Computed values

Within DFT-PBEsol, tetragonal LaAl$_{4}$ in I4/mmm, tetragonal is found to have a lowest optical phonon at the zone centre (negative if imaginary) of 118.5 cm⁻¹.
Nb4Mo3Ir in Pmmm was studied in MACE-MPA-0 (machine-learned potential), where its lowest optical phonon at the zone centre (negative if imaginary) equals 80.29 cm⁻¹.